First-principles data

Ta2NbMoC4 (space group C2/m) by revPBE → calculated band gap 0.00 eV
HfZrTiN3 (space group Imm2), uniaxial strain ∥ [100]: +1.5% by DFT-PBEsol → calculated band gap 0.00 eV